When the hydrogen-decorated oxygen vacancy close to the a-Al2O3/bixbyite-In2O3(001) interface (7.3 Å into the bixbyite In2O3 from interface 1) is calculated with DFT-HSE06 (remark: one site in one model; shallow levels aren't counted; the passivant doesn't stay bonded at the defect; its depth differs with its charge), the charge state of lowest formation energy with EF at the VBM of In2O3 in the bixbyite structure is 3 e and the energetically favoured charge state with the Fermi level at the CB edge of bixbyite-phase In2O3 is 1 e.